| Compound | Symmetry | System | Functional | Remark | Average volume per atom [Å^3/atom] |
|---|---|---|---|---|---|
| VWTa3C5 | Imm2, No. 44 | biaxially strained by -1% in the (001) plane | MACE-MPA-0 (machine-learned potential) | - | 10.6 |
| Zn2SnGeO6 | C2/m | -1% uniaxial strain along [001] | rigid-ion Morse (force field) | - | 11.4 |
| AgCuCl2 | P-4m2, No. 115 | under 2 GPa pressure | GFN1-xTB (tight binding) | doubtful: it relaxed to a cell whose proportions differ from the given one's by over 8% | 23.0 |
| ZnCdMg2O4 | Pm, No. 6 | biaxially strained by +1.6% in the (001) plane | MACE-MPA-0 (machine-learned potential) | - | 13.5 |